Computed values

When a (001) slab of orthorhombic nickel germanide [Pnma] (8.6 Å thin film) is calculated with r2SCAN meta-GGA, the mean distance to the nearest neighbour is 2.335 Å, the distance between the film's outermost nuclei is 7.630 Å and the shortest distance between two atoms is 2.317 Å.
We ran GGA-PBEsol on a neutral vacant La site (next to 3 As, 1 Se and 2 Te) in La₆As₃TeSe₂ [P-1] (36-atom supercell, elemental reference states) and found that its formation energy is 3.5 eV.
When a neutral In-on-P antisite (site 1 of 7) in In3Ga5P7As [Pmm2] (32-atom cell) is calculated with r2SCAN meta-GGA (remark: doubtful), the net spin moment of the cell is 0.222 μB and the largest spin moment on one atom is 0.030 μB.
We ran SevenNet-0+D3(BJ) (machine-learned potential) on a (001) slab of YBiO₄ [P2/c] (5.4 Å thin film) and found that its surface energy is 1.1 J/m².
When a (001) slab of Fe₂Ni [Cmcm] (8.5 Å thin film) is calculated with GGA-PBEsol, the net magnetic moment is 2.0 μB per atom.
We ran r2SCAN meta-GGA on PtInGa [F-43m] and found that its calculated band gap is 0.0 eV.
We ran r2SCAN-L on a neutral Cd interstitial in Cd4Se3Te [P3m1] (48-atom cell, from the pure elements) (remark: doubtful: it includes the strain energy of another functional's geometry) and found that its formation energy is 1.6 eV.
When Cu₂SnTe₃ [Imm2] is calculated with GGA-PBEsol, the calculated band gap is 0.0 eV.
We ran rVV10 on a two-dimensional crystal of AgNCO [P2₁/m] (1L nanosheet) and found that its cleavage energy is 0.6 J/m².
We ran WC on the (100) surface of WAlO4 [Cmmm] (6.3 Å film) and found that its work function is 6.9 eV.
We ran r2SCAN meta-GGA on ordered Ba₀.₅Sr₀.₅ [Fd-3m] and found that its volume is 60 Å³ per atom.
When ordered CsRbAgP₀.₅As₀.₅ [Pm] is calculated with r2SCAN meta-GGA, the formation energy is -0.4 eV per atom.